Simulation summary

Calculations on an In substitutional on Ag (In_Ag) in Ag3Li3Ga2 intermetallic [P-6m2] (1 of 9 replaced) with DFT (PBEsol) yield a substitutional energy of -0.06 eV.
Calculations on O substituting for N (next to 4 Ge) in SnGe5N8 [R-3m] (1 in 16) with SevenNet-l3i5+D3(BJ) (machine-learned potential) yield a substitutional energy of -1.66 eV.
Calculations on an Al substitutional on Si (Al_Si) in Ge3Si [P3m1] (1 of 9 replaced) with PET-OMat-S (machine-learned potential) yield a substitutional energy of 0.13 eV.
Calculations on Si substituting for Ga in In5Ga2AlSb8 [Amm2] (1 in 4) with r2SCAN meta-GGA (remark: doubtful) yield a substitutional energy of 1.40 eV.
Calculations on As substituting for Te (site 2 of 3) in Pb6SeTe5 [P-1] (1 in 10) with DFT (PBE) yield a substitutional energy of 1.25 eV.
Calculations on a Te substitutional on Cl (Te_Cl) in Rb2ClI [P4/mmm] (1 of 8 replaced) with DFT-LDA (remark: doubtful: it includes the strain energy of another functional's geometry) yield a substitutional energy of 3.68 eV.
Calculations on Hg substituting for In (site 1 of 2) in In2Ga2AlAs5 [Cm] (1 in 6) with PET-MAD-S 1.6 (machine-learned potential) yield a substitutional energy of 1.28 eV.
Calculations on substitutional Au (Au_Mo) in Mo (molybdenum) [Im-3m] (1 of 32 replaced) with MACE-MPA-0 (machine-learned potential) yield a substitutional energy of 1.28 eV.
With r2SCAN meta-GGA, we obtain for a Sc substitutional on La (Sc_La) in rock-salt lanthanum monotelluride (1 of 16 replaced) a substitutional energy of 1.53 eV.
With r²SCAN+D4, we obtain for a Se substitutional on P (Se_P) in Al4PAs2Sb [P-42m] (1 of 8 replaced) a substitutional energy of 0.52 eV.
With SevenNet-0 (machine-learned potential), we obtain for a Ta substitutional on vanadium (Ta_V) in vanadium cobalt nickel silicide VCoNiSi3 [R3m] (1 of 4 replaced) a substitutional energy of -0.18 eV.
With PET-OMat-S (machine-learned potential), we obtain for a H substitutional on N (H_N) (next to 2 Hf and 4 Zr) in hafnium zirconium nitride HfZrN2 [P4/mmm] (1 of 16 replaced) a substitutional energy of 2.88 eV.
With r2SCAN meta-GGA, we obtain for a Ti substitutional on Lu (Ti_Lu) in lutetium cobalt manganese silicide LuCoMnSi2 [I-4m2] (1 of 5 replaced) (remark: doubtful: it includes the strain energy of another functional's geometry) a substitutional energy of 1.12 eV.
With DFT-LDA, we obtain for Si substituting for In in Sc2InN3 [P-3m1] (under +3% of biaxial strain in the (0001) plane ({111} on the underlying cubic axes), 1 in 4) a substitutional energy of 0.01 eV.
With rev-vdW-DF2, we obtain for S substituting for Se (3-fold site) in laitakarite (Bi4Se3) [R-3m] (1 in 12) a substitutional energy of -0.05 eV.
With AM05, we obtain for a Ge substitutional on Bi (Ge_Bi) in alpha-bismuth ferrite (1 of 6 replaced) (remark: doubtful: it includes the strain energy of another functional's geometry) a substitutional energy of 0.69 eV.